Computed values

Calculations on the reaction RhCl3* + B* → RhCl2* + BCl* on Rh(111) precovered with 23.8 B per nm² (1.01 nm² surface supercell) with optB88-vdW//rev-vdW-DF2 (remark: the same calculation in rev-vdW-DF2 missed its lab check on clean surfaces' barriers; the layer has a lower arrangement that the search missed; the barrier may be too high, as the path starts above the reactants' lowest state; the surface itself rearranges; the layer rearranges into a lower form than its reference; the clean surface's value is doubtful) yield a transition-state destabilization relative to the clean surface, both energies referenced to the gas (positive = less stable) of -0.31 eV.